{"formula": "SnMg2SiN4", "sg": "Aem2", "xc": "revTPSS", "remark": "doubtful: it includes the strain energy of another functional's geometry", "energy relative to the I-42m order [meV/atom]": 17.58}